| crystal | case | functional | remark | stable charge from the valence band maximum to the conduction band minimum of Si₀.₇₅Ge₀.₂₅ [e] |
|---|---|---|---|---|
| La on Si's site near the interface of SiO2 on Si0.75Ge0.25(001) strained to Si | site in the amorphous SiO₂ film, 1.7 Å off interface 1, CN = 4 (O) | DFT-r2SCAN | one site in one model; shallow levels aren't counted | -1 |